Calculated properties

| Crystal | System | Theory | Total intrinsic atomic orbital charge on the outer waters [e] |
|---|---|---|---|
| [Fe(NCS)(H2O)5]²⁺(aq) | octahedral, sextet, ligand bound by 1 N; ligand, in any protonation state: thiocyanate | ωB97M-V/SMD//B3LYP-D4 with 12 explicit outer waters | 0.76 |
| aqueous [TaF4(OH)2]⁻ | octahedral, singlet | ωB97M-V/SMD//B3LYP-D4 with 12 explicit outer waters | -0.09 |
| water-solvated [Hf(H3SiO4)(OH)3(H2O)2] complex | octahedral, singlet, ligand bound by 1 O, protonated at O ×3; ligand, in any protonation state: silicate | ωB97M-V/SMD//B3LYP-D4 with 12 explicit outer waters | 0.18 |
| [Bi(NH3)(OH)(H2O)4]²⁺(aq) | singlet state, octahedral geometry | ωB97M-V/SMD//B3LYP-D4 with 12 explicit outer waters | 0.37 |
| Fe(C2O4)2(H2O)2⁻ (aq) | octahedral, sextet, ligand bound by 4 carboxyl O; ligand, in any protonation state: oxalate | ωB97M-V/SMD//B3LYP-D4 with 12 explicit outer waters | -0.03 |
| [NbO(O2)2(OH)]²⁻(aq) | roughly pentagonal pyramidal, singlet, ligand bound by 4 O; ligand, in any protonation state: peroxide | ωB97M-V/SMD//B3LYP-D4 with 12 explicit outer waters | -0.57 |
| water-solvated [NbO(C3H2O4)(OH)(H2O)2] complex | octahedral, singlet, ligand bound by 2 carboxyl O; ligand, in any protonation state: malonate | ωB97M-V/SMD//B3LYP-D4 with 12 explicit outer waters | 0.21 |
| aqueous [Cu(H3SiO4)(H2O)5]⁺ ion | octahedral, doublet, ligand bound by 1 O, protonated at O ×3; ligand, in any protonation state: silicate | ωB97M-V/SMD//B3LYP-D4 with 12 explicit outer waters | 0.38 |
| [BOF3]²⁻(aq) | tetrahedral geometry, singlet state | ωB97M-V/SMD//B3LYP-D4 with 12 explicit outer waters | -0.49 |
| aqueous [CeF5(OH)]³⁻ | octahedral, doublet | ωB97M-V/SMD//B3LYP-D4 with 12 explicit outer waters | -0.90 |
| [Au(C2H8N2)(H2O)2]³⁺ complex in water | square planar, singlet, ligand bound by 2 amine N; ligand, in any protonation state: ethylenediamine | ωB97M-V/SMD//B3LYP-D4 with 12 explicit outer waters | 0.70 |
| aqueous [Cu(C3H4N2)2]⁺ ion | linear, singlet, ligand bound by 2 ring N, protonated at ring N ×2; ligand, in any protonation state: imidazole | ωB97M-V/SMD//B3LYP-D4 with 12 explicit outer waters | 0.14 |
| water-solvated [Zr(C2H3O2)(OH)3(H2O)2] complex | octahedral, singlet, ligand bound by 1 carboxyl O; ligand, in any protonation state: acetate | ωB97M-V/SMD//B3LYP-D4 with 12 explicit outer waters | -0.03 |
| [CeF7]3− in water | capped octahedral, singlet | ωB97M-V/SMD//B3LYP-D4 with 12 explicit outer waters | -0.68 |
| [Ru(C6H5N3)(OH)(H2O)4]²⁺(aq) | octahedral, doublet, ligand bound by 1 ring N, protonated at ring N; ligand, in any protonation state: benzotriazole | ωB97M-V/SMD//B3LYP-D4 with 12 explicit outer waters | 0.62 |
| water-solvated [Ge(HO2)2(OH)2(H2O)] complex | trigonal bipyramidal, singlet, ligand bound by 2 O, protonated at O ×2; ligand, in any protonation state: peroxide | ωB97M-V/SMD//B3LYP-D4 with 12 explicit outer waters | 0.20 |